Computed values

* Zr₂Al₂O₇ in the amorphous state, one Kr atom, at one supercell's bottleneck, with a closest Kr–O contact of 2.64 Å and its centre 1.01 Å from the nearest atom of the empty host: r2SCAN on r2SCAN+rVV10 geometries (remark: not checked against measurements; a learned potential made the glass; bonds of the glass change; the gas only turns or shifts at the saddle; the barrier is only a lower bound for its path; a lower path may be missing) barrier to permeation (highest point of the easiest path through the glass, relative to the free gas) 6.93 eV, barrier to diffusion (highest point of the easiest path through the glass, relative to the lowest site) 4.72 eV
* O vacancy with 2 H atoms added near the interface between Al₂O₃ and cation-terminated In₀.₅Ga₀.₅As(001), depth 0.1 Å in In₀.₅Ga₀.₅As from interface 1, upper cation-terminated In₀.₅Ga₀.₅As(001)/Al₂O₃ interface: HISS (remark: one site in one model; not checked against measurements) binding energy (positive if bound) relative to 2 free H atoms (charge +2 before and after) 5.71 eV, binding energy (positive if bound) relative to 2 free H atoms (charge +1 before and after) 4.56 eV, binding energy (positive if bound) relative to 2 free H atoms (charge 0 before and after) 4.22 eV, binding energy (positive if bound) relative to 2 free H atoms (Fermi level at the VBM of In0.5Ga0.5As) 5.45 eV, binding energy (positive if bound) relative to 2 free H atoms (Fermi level at mid-gap of In0.5Ga0.5As) 4.62 eV, binding energy (positive if bound) relative to 2 free H atoms (Fermi level at the CBM of In0.5Ga0.5As) 4.22 eV